Ti₁₂O₂₅ (C2/m) by r²SCAN (remark: the magnetic order is undecided) => largest atomic magnetic moment 0.52 Bohr magnetons, saturation magnetisation μ_0M_s 0.03 T, min(E_non-FM) − EFM 0.0 meV per magnetic atom
Gd₂Hf₂O₇ (Fd-3m) by r2SCAN, with HSE06's ε∞ => εs 34.8